Relaxed structures from a DFT study of the gas-phase protolysis Ta(CH3)(OH)2Cl2 + H2O → Ta(OH)3Cl2 + CH4

They can include metastable forms and fragments. Learned potentials proposed many of the starting structures.

A free molecule (2 Cl, 3 H, 3 O and 1 Ta atoms, singlet), relaxed in ωB97X-D3(BJ):
9
pbc="F F F"
Ta 0.009 -0.236 0.011
Cl 0.699 -0.106 2.307
Cl 0.097 -2.539 0.145
O -1.561 0.671 0.563
H -1.659 0.953 1.48
O 1.588 0.732 -0.389
H 2.167 1.03 0.323
O -0.529 -0.233 -1.763
H -0.811 -0.271 -2.677

The reactants' complex (1 C, 2 Cl, 7 H, 3 O and 1 Ta atoms, singlet), relaxed in ωB97X-D3(BJ):
14
pbc="F F F"
Ta 0.682 -0.22 -0.046
C -1.438 -0.626 0.291
H -2.07 -0.58 -0.607
H -1.478 -1.662 0.674
H -1.855 0.029 1.072
Cl 0.201 -0.309 -2.398
Cl 2.437 1.35 -0.555
O 1.398 -1.951 -0.13
H 1.511 -2.475 -0.93
O 0.907 0.015 1.784
H 0.909 0.405 2.658
O -0.368 1.85 -0.255
H 0.289 2.408 -0.705
H -1.125 1.767 -0.853
